First-principles data

* CoTiN2 (P3m1): r2SCAN net moment 0.0 μB per atom
* Mg3InN3 (P21/c): r2SCAN net moment 0.0 μB per atom